Computed values

HISS predicts that Hf2Ge (I4/mcm, tetragonal) (-1% biaxial strain in the (001) plane) (remark: without LO-TO splitting) has a top optical phonon of 257 cm⁻¹.